the reaction RhF6(g) + 5/2 SiH2Cl2(g) → RhSi(s) + 3/2 SiF4(g) + 5 HCl(g) by r2SCAN+rVV10//rev-vdW-DF2 (remark: this method missed its lab check, putting depositions too far uphill) -> electronic energy change of the reaction, ΔE -13.32 eV, thermodynamic driving force as ΔG of reaction at 200 °C, each gas at 1 bar -15.05 eV, thermodynamic driving force as ΔG of reaction at 300 °C, each gas at 1 bar -15.40 eV, thermodynamic driving force as ΔG of reaction at 400 °C, each gas at 1 bar -15.75 eV